Computed values

When Cr1 Ti2 (Cmcm) (-1.5% equibiaxial strain in (001)) is calculated with DFT-r2SCAN, the maximum distance from Cr to its first-shell neighbors is 2.433 Å and the (001) out-of-plane strain is 1.462 %.